Simulation summary

- orthorhombic HfIrCu (Cmcm), -1.6% (010) biaxial strain: DFT (r2SCAN) lowest optical-branch frequency at the BZ center (negative for an imaginary mode) 86.64 cm⁻¹
- Sc3FeO (Pm-3m), -0.5% biaxial strain in the (111) plane: PET-OMat-S (machine-learned potential) lowest optical-branch frequency at the BZ center (negative for an imaginary mode) 144.6 cm⁻¹
- orthorhombic MoWAl (Fmm2): DFT-PBEsol lowest optical-branch frequency at the BZ center (negative for an imaginary mode) 102.6 cm⁻¹, electron-phonon coupling constant λ 0.817, electronic mean free path at T = 300 K 3.022 nm
- hexagonal TiMo<sub>3</sub>N<sub>4</sub> (P-6m2): PET-OMAD-S (machine-learned potential) lowest optical-branch frequency at the BZ center (negative for an imaginary mode) 120.2 cm⁻¹
- cubic HfVF<sub>6</sub> (Fm-3m): hybrid DFT (HSE06) lowest optical-branch frequency at the BZ center (negative for an imaginary mode) 28.84 cm⁻¹
- trigonal Hf<sub>3</sub>S<sub>3</sub>Se<sub>2</sub>Te (P3m1): rVV10 lowest optical-branch frequency at the BZ center (negative for an imaginary mode) 18.06 cm⁻¹
- hexagonal ordered SrAgP<sub>0.5</sub>As<sub>0.5</sub> (P-6m2), at p = 1 GPa: PET-MAD-S 1.6+D3(BJ) (machine-learned potential) lowest optical-branch frequency at the BZ center (negative for an imaginary mode) 63.93 cm⁻¹
- tetragonal LaMnAs (P4/nmm): r²SCAN+D3(BJ) (remark: doubtful) lowest optical-branch frequency at the BZ center (negative for an imaginary mode) 83.08 cm⁻¹
- tetragonal Ti<sub>4</sub>VIr<sub>3</sub> (I4/mmm): PET-OMat-S (machine-learned potential) lowest optical-branch frequency at the BZ center (negative for an imaginary mode) 120.0 cm⁻¹
- wurtzite indium antimonide, +1.5% uniaxial deformation along [0001]: DFT (LDA) lowest optical-branch frequency at the BZ center (negative for an imaginary mode) 30.86 cm⁻¹
- orthorhombic Cu<sub>2</sub>HgPbS<sub>2</sub>Te<sub>2</sub> (Fmm2): DFT-PBEsol lowest optical-branch frequency at the BZ center (negative for an imaginary mode) 39.88 cm⁻¹
- cubic CaGeF<sub>6</sub> (Fm-3m): SevenNet-l3i5+D3(BJ) (machine-learned potential) lowest optical-branch frequency at the BZ center (negative for an imaginary mode) -48.60 cm⁻¹